crystal  system  theory  remark  result
HfO<sub>2</sub>/SiO<sub>2</sub> bilayer on (001) silicon  O atom (bonded to 1 Si at 1.66 Å and 1 P at 1.66 Å with an angle of 148°; bonded to the added P; 0.1 Å into the Si from the Si/SiO2 interface at the channel's upper face) at a Si dangling bond (backed by two Si and one O) with P in place of the Si (charge 0; 0.5 Å into the Si from the Si/SiO2 interface at the channel's upper face) in a stack  r²SCAN ΔSCF on HSE06 geometries  atoms' shifts narrowly missed their lab check; one small model of the interface; includes this model's interface dipole  O 1s BE shift vs. the mean BE inside defect-free a-SiO<sub>2</sub> on the channel's top surface -0.87 eV
a-Al<sub>2</sub>O<sub>3</sub>/a-SiO<sub>2</sub> stack  O atom (bonded to 3 Al at 1.72 to 1.96 Å; 3.1 Å from the defect's centre; 5.2 Å into the amorphous Al2O3 from the interface) at an O vacancy (charge -2; 4.4 Å into the amorphous Al2O3 from the interface) in a stack  PBEsol ΔSCF on HSE06 geometries  atoms' shifts narrowly missed their lab check; one small model of the interface; includes a wider rearrangement of the stack  O 1s chemical shift from the average binding energy in the bulk-like region of the amorphous Al<sub>2</sub>O<sub>3</sub> in the absence of the defect -1.05 eV; O 1s core-level shift in the initial-state approximation, relative to the average for atoms inside the amorphous Al<sub>2</sub>O<sub>3</sub> in the absence of the defect -0.84 eV; core-hole screening part of the oxygen 1s XPS peak shift from the mean position inside the defect-free amorphous Al<sub>2</sub>O<sub>3</sub> layer -0.21 eV
nitrided SiO<sub>2</sub>/Si(110)  O atom (bonded to 2 Si at 1.60 to 1.66 Å with an angle of 158°; 3.2 Å from the defect's centre; 0.7 Å into the amorphous SiO2 from the interface) at a Si dangling bond (backed by three Si, a centre of the Pb family) (charge -1; 0.4 Å into the Si from the interface) in a stack  PBEsol ΔSCF on HSE06 geometries  atoms' shifts narrowly missed their lab check; one small model of the interface  O 1s chemical shift from the average binding energy in the bulk-like region of the amorphous SiO<sub>2</sub> in the absence of the defect -1.38 eV; O 1s core-level shift in the initial-state approximation, relative to the average for atoms inside the amorphous SiO<sub>2</sub> in the absence of the defect -0.41 eV; core-hole screening part of the oxygen 1s XPS peak shift from the mean position inside the defect-free amorphous SiO<sub>2</sub> layer -0.97 eV
Ga-Zn-O in the amorphous phase (Ga:Zn at. ratio 2:1)  O atom (of a hydroxyl; neighbours Ga at 1.94 Å (which has 5 O), Ga at 2.01 Å (5 O); H at 0.983 Å; 0.98 Å from the defect) at interstitial H (charge +1; as a hydroxyl; nearest metals Ga at 2.4 Å, Ga at 2.5 Å, Zn at 2.8 Å, Zn at 2.9 Å and Zn at 3.3 Å)  HSE06 ΔSCF on r²SCAN geometries  a learned potential made the glass; includes a lasting rearrangement of the glass; without the cell's charged background, about 0.2 eV higher per unit of positive charge  O 1s core-level binding energy shift relative to the O average in the defect-free film 1.17 eV
amorphous HfO<sub>2</sub> surface at a coverage of 6.7 OH per nm²  O atom (bonded to C) of intact adsorbed CO, coverage 0.84 × 10¹⁴ cm⁻²  r²SCAN ΔSCF on r²SCAN+rVV10 geometries  not checked against measurements; one small patch, and a learned potential made the glass; less sure, as electrons probably drifted into a level that the hole pulls down  O 1s binding energy shift relative to O bonded to C in gas-phase CO -2.69 eV; core-hole screening part of the O 1s CLS relative to O bonded to C in an isolated CO molecule -3.04 eV
amorphous InGaZnO<sub>4</sub> generated with a cooling rate of 270 K/ps  O atom (of a hydroxyl; neighbours Zn at 2.04 Å (which has 6 O), Zn at 2.06 Å (4 O), In at 2.24 Å (6 O); H at 0.975 Å; 0.98 Å from the defect) at interstitial H (charge +1; as a hydroxyl; nearest metals Zn at 2.4 Å, Zn at 2.5 Å, Ga at 2.6 Å, In at 2.8 Å and Zn at 2.8 Å)  r²SCAN ΔSCF  a learned potential made the glass; includes a lasting rearrangement of the glass; without the cell's charged background, about 0.2 eV higher per unit of positive charge  O 1s core-level binding energy shift relative to the O average in the defect-free film 1.71 eV
monoclinic ZrO2(010) between TiN(001) electrodes with 5.5 more O per nm²  added O atom (bonded to 5 Ti at 2.05 to 2.24 Å; 2.4 Å into the electrode from the electrode's outer plane) at interstitial O (2.4 Å into the electrode from the electrode's outer plane) in a stack  PBEsol ΔSCF on r²SCAN geometries  atoms' shifts narrowly missed their lab check; one small model of the interface; includes a wider rearrangement of the stack; atoms move off their sites; the shift's zero is unsure by a few tenths of an eV; includes this model's interface dipole  BE(O 1s) − mean BE(O 1s in defect-free monoclinic ZrO<sub>2</sub>(010), 3–5.5 Å from the metal) 0.20 eV; O 1s ΔBE, initial-state part (ref. mean line 3–5.5 Å from the metal in defect-free m-ZrO<sub>2</sub>(010)) 0.98 eV; O 1s ΔBE, final-state part (ref. mean line 3–5.5 Å from the metal in defect-free m-ZrO<sub>2</sub>(010)) -0.78 eV
OH-terminated α-cristobalite SiO<sub>2</sub>(101) bearing 4.9 single Si–OH groups per square nanometer  O atom (in C8H21HfN2O2; bonded to C and Hf) of the adsorbed product of the step O-Hf(NEtMe)3* + glycol → O-Hf(NEtMe)2(OCH2CH2OH)* + HNEtMe (earlier: Hf(NEtMe)4 binds at O-H and loses NEtMe as HNEtMe), coverage 0.61 × 10¹⁴ cm⁻²  r²SCAN ΔSCF on r²SCAN+rVV10 geometries  not checked against measurements; the product may have lower forms  core-level O 1s binding-energy shift (relative to O bonded to H and C in gaseous glycol, the mean over its unlike such atoms) -1.94 eV; initial-state part of the O 1s shift (relative to O bonded to H and C in gaseous glycol, the mean over its unlike such atoms) 0.11 eV; final-state (screening) part of the O 1s shift (relative to O bonded to H and C in gaseous glycol, the mean over its unlike such atoms) -2.05 eV